Computed values

| Formula | Space group | Case | Functional | Remark | Result |
|---|---|---|---|---|---|
| FeCo3Pd3(1 0 0) slab | Imm2 | 6.6 Å thick layer | HSE06 | - | calculated bandgap energy 0.00 eV |
| Ga7HgP4As4 | P1 | far configuration | LDA | doubtful: it includes the strain energy of another functional's geometry | energy of the pair relative to the two isolated defects -0.855 eV |
| HPbOI | - | phosphorus incorporated on the oxygen sublattice in a sheet, x_P = 16.7% | r2SCAN | - | height difference Δz between the highest and lowest atoms 4.486 Å; d_avg (doped site to nearest atom) 1.411 Å; change in the in-plane area per atom 3.636 % |
| HfTa2Nb2C5 | R-3m | tungsten incorporated on the tantalum sublattice, 1 of 8 replaced | mBEEF | - | DOS near EF (about ±0.4 eV) 0.279 states/eV per atom |
| Fe3Ni2(1 0 0) slab | Pmna | 4.0 Å thick layer | PBEsol | - | DOS near EF (about ±0.2 eV) 1.153 states/eV per atom; degree of spin polarisation around EF -65.74 %; maximum atom-resolved spin moment 2.769 μB |
| BiIn2Sb3Te9 | Cm | freestanding sheet, 1-layer slab | HSE06+D3 | - | calculated smallest direct gap 0.591 eV |
| TiPt2CuAl2(1 1 0) slab | P2/m | 7.5 Å thick layer | PBEsol | - | DOS near EF (about ±0.2 eV) 0.688 states/eV per atom |
| CsCl-type LuCd(1 1 0) slab | - | 7.7 Å thick layer | r2SCAN | - | average distance from each atom to its closest neighbor 3.150 Å; slab thickness between the outermost nuclei 5.146 Å; closest atom–atom distance 3.148 Å |